DFT results

Compound, Space group, Case, Theory, Remark, Result, observed
Al7P2As3Sb2, Cm, -, PBEsol, -, calculated direct band gap 0.582 eV, -
C2H12Ga2N2, P21/c, pressure: 2 GPa, r2SCAN+rVV10, doubtful, hole effective mass (harmonic mean over directions) 1.874 mₑ, -
Al4NiCoIr2, P4mm, -, PBEsol, -, total magnetic moment per atom 0.06 μB per atom, -
CaTe, Pm-3m, -, MS-B86bl, -, E_f -1.38 eV/atom, "CaTe (B1, Fm-3m): formation enthalpy = -263.6 kJ/mol (298.15 K)"
Be3Hg3SeTe5, P3m1, +2% uniaxial strain along [0001], HSE06, -, calculated direct band gap 0.219 eV, -
Ga2RuMnGd, I-4m2, -, PET-OMat-S (machine-learned potential), -, lowest optical phonon frequency at Γ (imaginary shown as negative) 87.06 cm⁻¹, -
Ta4RuAu, P4/mmm, -, PET-OMat-S (machine-learned potential), doubtful: it relaxed to a cell whose proportions differ from the given one's by over 8%, E_f -0.10 eV/atom, -
CuCo4, R-3m, -, HSE06, -, total magnetic moment per atom 1.48 μB per atom, -